Simulation summary

bare C54-TiSi2(001), Br atom (bonded to Ti of the surface; one of 2 alike) of reacted SiBr4 (split into Br2Si (on Si and Ti) and 2 × Br (on Ti)), coverage 0.64 per nm² by r²SCAN+rVV10 (remark: the thin slab distorts; the surface is metastable, as it has a lower form; other products may be lower) -> adsorbate–substrate bond distance d(Br–Ti) 2.43 Å, z − z(top heavy atom of the adsorbate-free surface) 2.5 Å